Relaxed structures from a DFT study of Co on Si's site at the Lomer edge dislocation in Si (Fd-3m)

They can include metastable forms and reference structures, such as a clean host or a free molecule. Learned potentials proposed many of the starting structures, and made any amorphous part.

The defect in the dipole's cell (CoSi559, charge -1), relaxed in r2SCAN:
560
Lattice="19.118 -19.3038 -1.9265 19.1181 19.3038 1.9234 0 0 15.3992" pbc="T T T"
Si 19.196 -17.246 -0.001
Si 21.212 -15.864 -0.002
Si 17.387 -15.838 -0.002
Si 15.894 -11.673 -0.001
Si 19.627 -11.733 -0.001
Si 23.466 -11.728 -0.002
Si 12.128 -11.55 -0.001
Si 25.448 -10.365 -0.002
Si 10.19 -10.293 -0.001
Si 14.051 -10.283 -0.001
Si 17.783 -10.31 -0.001
Si 21.55 -10.338 -0.002
Si 8.272 -6.476 0
Si 12.118 -6.466 -0.001
Si 15.838 -6.287 -0.001
Si 19.539 -6.177 -0.002
Si 23.403 -6.158 -0.002
Si 27.361 -6.043 -0.002
Si 31.277 -6.035 -0.002
Si 10.192 -5.239 0
Si 6.489 -5.026 0
Si 13.901 -5.014 -0.001
Si 17.591 -4.788 -0.001
Si 21.403 -4.789 -0.002
Si 25.31 -4.749 -0.002
Si 33.34 -4.74 -0.002
Si 29.32 -4.572 -0.002
Si 9.003 -1.244 0
Si 11.386 -1.241 0.001
Si 5.409 -0.766 0
Si 1.539 -0.709 0
Si 14.986 -0.739 -0.001
Si 22.699 -0.73 0
Si 35.904 -0.665 -0.003
Si 26.683 -0.559 -0.002
Si 18.991 -0.454 -0.001
Si 31.963 -0.542 -0.002
Si 20.202 1.974 1.695
Si 18.848 -18.591 1.924
Si 17.577 -14.481 1.923
Si 21.392 -14.492 1.923
Si 19.529 -13.101 1.923
Si 23.393 -13.131 1.923
Si 15.824 -12.986 1.924
Si 10.194 -9.012 1.924
Si 14.055 -8.997 1.924
Si 17.786 -8.972 1.923
Si 21.552 -8.946 1.923
Si 25.45 -8.93 1.924
Si 29.314 -8.928 1.925
Si 8.258 -7.752 1.926
Si 12.125 -7.743 1.924
Si 15.899 -7.605 1.921
Si 23.472 -7.562 1.922
Si 19.629 -7.548 1.922
Si 27.382 -7.485 1.925
Si 10.196 -3.993 1.925
Si 6.584 -3.724 1.925
Si 13.817 -3.708 1.922
Si 17.434 -3.389 1.893
Si 21.242 -3.409 1.919
Si 25.199 -3.368 1.935
Si 33.466 -3.341 1.923
Si 29.322 -3.111 1.926
Si 8.506 -2.479 1.924
Si 11.886 -2.477 1.925
Si 4.986 -2.101 1.926
Si 15.412 -2.08 1.915
Si 19.258 -1.965 1.875
Si 23.126 -2.048 1.903
Si 35.571 -2.02 1.923
Si 27.078 -1.903 1.923
Si 31.572 -1.895 1.923
Si 7.933 1.897 1.925
Si 12.436 1.901 1.924
Si 3.934 2.023 1.925
Si 16.423 2.048 1.918
Si 24.088 2.065 1.894
Si 34.519 2.104 1.922
Si 27.616 2.474 1.917
Si 31 2.483 1.924
Si 10.185 3.112 1.925
Si 6.039 3.345 1.924
Si 14.323 3.353 1.928
Si 22.057 3.368 1.866
Si 18.272 3.45 1.915
Si 25.678 3.699 1.916
Si 32.922 3.727 1.924
Si 29.305 3.991 1.921
Si 8.254 7.486 1.925
Si 12.126 7.486 1.925
Si 16.027 7.575 1.927
Si 19.874 7.554 1.921
Si 23.606 7.61 1.922
Si 27.377 7.742 1.922
Si 10.192 8.928 1.925
Si 14.052 8.939 1.927
Si 17.953 8.952 1.925
Si 21.719 8.976 1.923
Si 25.45 9 1.925
Si 23.68 12.989 1.924
Si 16.112 13.135 1.925
Si 19.976 13.105 1.924
Si 18.113 14.496 1.924
Si 21.928 14.484 1.924
Si 20.657 0.729 3.743
Si 19.196 -17.246 3.849
Si 21.213 -15.863 3.848
Si 17.388 -15.838 3.849
Si 15.893 -11.672 3.849
Si 19.626 -11.732 3.848
Si 23.466 -11.728 3.848
Si 12.126 -11.551 3.848
Si 25.447 -10.365 3.849
Si 14.05 -10.283 3.848
Si 17.782 -10.309 3.848
Si 21.55 -10.338 3.848
Si 12.119 -6.466 3.848
Si 15.845 -6.276 3.836
Si 19.536 -6.176 3.844
Si 23.401 -6.159 3.848
Si 31.277 -6.034 3.85
Si 13.902 -5.013 3.846
Si 17.6 -4.77 3.824
Si 21.401 -4.791 3.839
Si 33.34 -4.74 3.849
Si 29.319 -4.573 3.85
Si 9.002 -1.244 3.849
Si 11.384 -1.243 3.849
Si 14.98 -0.754 3.844
Si 18.855 -0.694 3.837
Si 22.719 -0.679 3.808
Si 35.902 -0.665 3.847
Si 26.664 -0.547 3.842
Si 31.961 -0.541 3.847
Si 7.543 0.545 3.849
Si 12.839 0.549 3.847
Si 16.784 0.684 3.835
Si 24.522 0.759 3.836
Si 34.095 0.77 3.847
Si 28.118 1.246 3.845
Si 30.501 1.248 3.847
Si 10.188 4.574 3.85
Si 6.165 4.743 3.849
Si 18.095 4.808 3.844
Si 21.896 4.757 3.809
Si 25.598 5.008 3.838
Si 33.015 5.029 3.848
Si 29.308 5.239 3.846
Si 8.228 6.038 3.85
Si 19.97 6.179 3.842
Si 23.652 6.267 3.827
Si 27.38 6.463 3.845
Si 31.229 6.477 3.847
Si 17.954 10.343 3.85
Si 21.722 10.312 3.848
Si 25.453 10.285 3.849
Si 19.878 11.736 3.849
Si 23.611 11.675 3.848
Si 22.117 15.841 3.849
Si 18.293 15.867 3.85
Si 20.309 17.25 3.849
Si 8.271 -6.479 3.852
Si 27.361 -6.044 3.856
Si 10.192 -5.241 3.85
Si 6.489 -5.027 3.85
Si 25.309 -4.752 3.856
Si 5.409 -0.766 3.85
Si 1.538 -0.709 3.85
Si 3.602 0.668 3.85
Si 14.206 4.747 3.852
Si 12.149 6.04 3.852
Si 16.1 6.171 3.851
Si 14.055 10.372 3.852
Si 16.038 11.733 3.85
Si 12.132 11.823 3.851
Si 20.307 2.04 5.732
Si 18.848 -18.591 5.774
Si 17.577 -14.48 5.774
Si 21.392 -14.492 5.773
Si 19.529 -13.1 5.773
Si 23.393 -13.131 5.773
Si 15.824 -12.985 5.774
Si 10.192 -9.013 5.774
Si 14.057 -8.992 5.769
Si 17.784 -8.97 5.772
Si 21.55 -8.945 5.772
Si 25.448 -8.93 5.774
Si 29.314 -8.928 5.776
Si 8.25 -7.763 5.774
Si 12.124 -7.743 5.773
Si 15.902 -7.597 5.765
Si 23.47 -7.561 5.772
Si 19.627 -7.546 5.77
Si 27.381 -7.486 5.778
Si 10.193 -3.993 5.774
Si 6.582 -3.724 5.774
Si 13.809 -3.714 5.773
Si 17.396 -3.442 5.768
Si 21.217 -3.427 5.769
Si 25.161 -3.338 5.769
Si 33.463 -3.34 5.773
Si 29.312 -3.108 5.773
Si 8.504 -2.478 5.774
Si 11.881 -2.477 5.774
Si 4.985 -2.101 5.775
Si 15.403 -2.088 5.77
Si 19.205 -2.034 5.766
Si 23.052 -2.006 5.758
Si 35.569 -2.019 5.772
Si 27.057 -1.891 5.771
Si 31.567 -1.892 5.773
Si 7.936 1.896 5.774
Si 12.447 1.896 5.774
Si 3.935 2.023 5.775
Si 16.45 2.024 5.769
Si 24.1 2.089 5.765
Si 34.519 2.104 5.772
Si 27.622 2.48 5.771
Si 31 2.48 5.772
Si 10.192 3.112 5.774
Si 6.041 3.344 5.774
Si 14.342 3.344 5.773
Si 18.294 3.435 5.764
Si 22.11 3.448 5.764
Si 25.694 3.716 5.77
Si 32.921 3.727 5.773
Si 29.311 3.996 5.773
Si 8.255 7.486 5.775
Si 12.127 7.485 5.777
Si 19.877 7.549 5.769
Si 16.032 7.569 5.776
Si 23.597 7.59 5.759
Si 27.375 7.739 5.77
Si 10.193 8.928 5.777
Si 14.055 8.936 5.777
Si 17.955 8.948 5.773
Si 21.721 8.971 5.77
Si 25.441 8.987 5.766
Si 29.306 9.009 5.772
Si 23.68 12.987 5.774
Si 16.112 13.135 5.775
Si 19.976 13.103 5.775
Si 18.114 14.495 5.775
Si 21.928 14.483 5.774
Si 19.196 -17.246 7.698
Si 21.213 -15.864 7.698
Si 17.388 -15.838 7.698
Si 15.894 -11.67 7.698
Si 19.625 -11.731 7.698
Si 23.465 -11.728 7.698
Si 12.131 -11.545 7.7
Si 25.447 -10.366 7.698
Si 14.055 -10.275 7.699
Si 17.782 -10.306 7.698
Si 21.548 -10.337 7.698
Si 8.269 -6.48 7.697
Si 12.116 -6.467 7.698
Si 15.832 -6.295 7.698
Si 19.532 -6.182 7.698
Si 23.396 -6.158 7.698
Si 27.349 -6.031 7.698
Si 31.274 -6.032 7.697
Si 10.189 -5.242 7.697
Si 6.488 -5.027 7.699
Si 13.899 -5.016 7.699
Si 17.583 -4.797 7.698
Si 21.396 -4.793 7.698
Si 25.287 -4.73 7.698
Si 33.338 -4.739 7.697
Si 29.313 -4.569 7.697
Si 9.002 -1.245 7.699
Si 11.384 -1.244 7.699
Si 5.409 -0.766 7.7
Si 14.978 -0.759 7.698
Si 1.538 -0.709 7.7
Si 18.85 -0.703 7.698
Si 22.718 -0.669 7.699
Si 35.902 -0.664 7.697
Si 26.662 -0.543 7.698
Si 31.96 -0.541 7.698
Si 7.543 0.544 7.699
Si 12.841 0.546 7.699
Si 3.602 0.668 7.7
Si 16.785 0.675 7.698
Si 20.655 0.716 7.698
Si 24.525 0.766 7.699
Si 34.095 0.77 7.697
Si 28.118 1.247 7.698
Si 30.501 1.248 7.698
Si 10.191 4.573 7.699
Si 6.166 4.743 7.699
Si 14.216 4.739 7.699
Si 18.114 4.796 7.698
Si 21.919 4.799 7.699
Si 25.604 5.015 7.698
Si 33.015 5.029 7.698
Si 29.313 5.242 7.699
Si 8.23 6.037 7.699
Si 12.155 6.035 7.699
Si 16.111 6.162 7.699
Si 19.974 6.187 7.699
Si 23.671 6.295 7.698
Si 27.386 6.467 7.698
Si 31.233 6.48 7.699
Si 17.956 10.339 7.699
Si 21.723 10.306 7.698
Si 25.444 10.269 7.698
Si 14.056 10.371 7.7
Si 16.04 11.731 7.699
Si 19.88 11.733 7.699
Si 23.611 11.671 7.698
Si 12.132 11.822 7.7
Si 22.116 15.841 7.699
Si 18.291 15.868 7.699
Si 20.308 17.25 7.698
Si 18.848 -18.591 9.623
Si 17.576 -14.48 9.623
Si 21.391 -14.492 9.623
Si 19.528 -13.1 9.623
Si 23.392 -13.131 9.622
Si 15.824 -12.985 9.623
Si 10.195 -9.011 9.625
Si 14.059 -8.991 9.628
Si 17.785 -8.97 9.625
Si 21.55 -8.945 9.623
Si 25.448 -8.93 9.622
Si 29.314 -8.929 9.618
Si 8.258 -7.752 9.624
Si 12.126 -7.741 9.625
Si 15.903 -7.597 9.633
Si 23.47 -7.561 9.623
Si 19.628 -7.546 9.626
Si 27.381 -7.486 9.617
Si 10.191 -3.995 9.623
Si 6.582 -3.724 9.624
Si 13.808 -3.714 9.625
Si 17.396 -3.442 9.628
Si 21.217 -3.427 9.628
Si 25.161 -3.338 9.627
Si 33.463 -3.34 9.622
Si 29.312 -3.108 9.623
Si 8.503 -2.478 9.624
Si 11.88 -2.479 9.624
Si 4.985 -2.101 9.624
Si 15.403 -2.088 9.627
Si 19.204 -2.034 9.63
Si 23.052 -2.006 9.638
Si 35.569 -2.02 9.622
Si 27.057 -1.891 9.625
Si 31.567 -1.892 9.623
Si 7.936 1.896 9.624
Si 12.447 1.896 9.624
Si 3.935 2.023 9.624
Si 16.45 2.023 9.628
Si 24.1 2.089 9.632
Si 34.519 2.104 9.622
Si 27.622 2.48 9.624
Si 31 2.48 9.624
Si 10.192 3.111 9.624
Si 6.041 3.344 9.624
Si 14.342 3.344 9.625
Si 18.294 3.435 9.633
Si 22.11 3.448 9.634
Si 25.694 3.716 9.626
Si 32.921 3.727 9.622
Si 29.31 3.995 9.624
Si 8.255 7.485 9.624
Si 12.128 7.483 9.623
Si 19.878 7.549 9.629
Si 16.032 7.568 9.622
Si 23.597 7.59 9.638
Si 27.376 7.74 9.626
Si 10.195 8.924 9.623
Si 14.056 8.935 9.622
Si 17.955 8.948 9.626
Si 21.721 8.971 9.626
Si 25.442 8.988 9.63
Si 29.308 9.011 9.624
Si 23.679 12.987 9.622
Si 16.111 13.136 9.623
Si 19.975 13.103 9.623
Si 18.113 14.495 9.623
Si 21.927 14.483 9.623
Si 20.307 2.04 9.664
Si 19.196 -17.246 11.548
Si 21.212 -15.864 11.547
Si 17.387 -15.838 11.548
Si 15.894 -11.672 11.549
Si 19.626 -11.732 11.548
Si 23.466 -11.728 11.547
Si 12.128 -11.55 11.549
Si 25.447 -10.365 11.547
Si 10.19 -10.293 11.549
Si 14.051 -10.283 11.549
Si 17.782 -10.309 11.549
Si 21.55 -10.338 11.548
Si 8.273 -6.476 11.55
Si 23.402 -6.159 11.548
Si 27.362 -6.044 11.54
Si 31.278 -6.036 11.545
Si 10.193 -5.239 11.55
Si 6.49 -5.026 11.549
Si 25.309 -4.752 11.539
Si 33.339 -4.74 11.547
Si 29.319 -4.574 11.545
Si 9.002 -1.245 11.549
Si 11.384 -1.244 11.549
Si 5.409 -0.767 11.549
Si 1.538 -0.709 11.549
Si 35.903 -0.665 11.547
Si 31.961 -0.541 11.548
Si 7.543 0.544 11.549
Si 3.602 0.668 11.549
Si 34.095 0.769 11.547
Si 28.119 1.245 11.55
Si 30.501 1.247 11.549
Si 10.188 4.574 11.549
Si 6.165 4.743 11.549
Si 14.207 4.746 11.547
Si 33.015 5.03 11.546
Si 29.309 5.241 11.549
Si 8.228 6.037 11.549
Si 12.149 6.038 11.547
Si 16.1 6.171 11.547
Si 31.23 6.479 11.547
Si 17.954 10.343 11.549
Si 21.722 10.312 11.549
Si 25.453 10.285 11.548
Si 14.056 10.371 11.546
Si 16.038 11.733 11.548
Si 19.878 11.736 11.548
Si 23.611 11.675 11.548
Si 12.132 11.822 11.546
Si 22.116 15.841 11.548
Si 18.291 15.867 11.548
Si 20.308 17.25 11.548
Si 12.12 -6.465 11.55
Si 15.846 -6.276 11.561
Si 19.536 -6.176 11.552
Si 13.902 -5.012 11.552
Si 17.6 -4.769 11.572
Si 21.401 -4.791 11.557
Si 14.98 -0.754 11.552
Si 18.855 -0.694 11.56
Si 22.719 -0.678 11.589
Si 26.664 -0.547 11.554
Si 12.839 0.548 11.551
Si 16.784 0.684 11.562
Si 24.522 0.759 11.561
Si 18.094 4.809 11.553
Si 21.896 4.757 11.589
Si 25.599 5.008 11.558
Si 19.97 6.179 11.556
Si 23.652 6.268 11.57
Si 27.38 6.464 11.551
Si 20.657 0.729 11.653
Si 18.848 -18.591 13.473
Si 17.577 -14.481 13.473
Si 21.391 -14.492 13.473
Si 19.529 -13.101 13.473
Si 23.392 -13.131 13.472
Si 15.824 -12.986 13.473
Si 10.194 -9.011 13.474
Si 14.055 -8.996 13.474
Si 17.786 -8.972 13.474
Si 21.552 -8.946 13.472
Si 25.449 -8.93 13.472
Si 29.314 -8.928 13.471
Si 8.257 -7.752 13.475
Si 12.125 -7.742 13.474
Si 15.899 -7.605 13.476
Si 23.472 -7.562 13.473
Si 19.629 -7.548 13.475
Si 27.382 -7.485 13.47
Si 10.197 -3.991 13.475
Si 6.584 -3.723 13.474
Si 13.818 -3.708 13.476
Si 17.434 -3.389 13.504
Si 21.243 -3.409 13.477
Si 25.198 -3.368 13.461
Si 33.466 -3.341 13.472
Si 29.322 -3.112 13.469
Si 8.506 -2.478 13.474
Si 11.887 -2.475 13.475
Si 4.986 -2.101 13.475
Si 15.412 -2.079 13.482
Si 19.258 -1.965 13.521
Si 23.125 -2.047 13.494
Si 35.571 -2.02 13.472
Si 27.078 -1.904 13.472
Si 31.572 -1.895 13.472
Si 7.933 1.897 13.474
Si 12.436 1.9 13.474
Si 3.934 2.023 13.474
Si 16.423 2.048 13.48
Si 24.088 2.065 13.503
Si 34.519 2.104 13.472
Si 27.616 2.475 13.477
Si 31.001 2.483 13.472
Si 10.185 3.111 13.474
Si 6.039 3.344 13.474
Si 14.323 3.352 13.471
Si 22.057 3.368 13.531
Si 18.271 3.452 13.481
Si 25.678 3.699 13.48
Si 32.922 3.728 13.471
Si 29.305 3.992 13.473
Si 8.254 7.486 13.473
Si 12.126 7.485 13.472
Si 16.027 7.575 13.471
Si 19.874 7.554 13.476
Si 23.607 7.61 13.475
Si 27.377 7.742 13.474
Si 10.192 8.928 13.472
Si 14.052 8.939 13.471
Si 17.953 8.952 13.473
Si 21.719 8.976 13.473
Si 25.45 9 13.472
Si 23.68 12.989 13.473
Si 16.112 13.136 13.473
Si 19.976 13.105 13.473
Si 18.113 14.496 13.473
Si 21.928 14.484 13.473
Si 20.2 1.976 13.7
Si 7.543 0.544 15.399
Si 12.839 0.552 15.399
Si 3.602 0.668 15.4
Si 16.788 0.703 15.398
Co 20.802 0.682 15.396
Si 24.522 0.692 15.398
Si 34.096 0.769 15.397
Si 28.129 1.236 15.397
Si 30.508 1.25 15.398
Si 10.186 4.574 15.399
Si 6.165 4.744 15.399
Si 14.203 4.748 15.399
Si 18.078 4.823 15.398
Si 21.921 4.804 15.398
Si 25.602 5.012 15.398
Si 33.015 5.029 15.397
Si 29.311 5.24 15.397
Si 8.227 6.038 15.399
Si 12.147 6.04 15.399
Si 16.092 6.182 15.399
Si 19.965 6.184 15.398
Si 23.671 6.297 15.398
Si 27.384 6.465 15.398
Si 31.231 6.477 15.397
Si 17.954 10.343 15.399
Si 21.721 10.313 15.398
Si 25.452 10.285 15.398
Si 14.055 10.371 15.399
Si 16.038 11.733 15.399
Si 19.878 11.737 15.398
Si 23.611 11.676 15.398
Si 12.132 11.822 15.398
Si 22.117 15.841 15.398
Si 18.293 15.867 15.399
Si 20.309 17.25 15.398
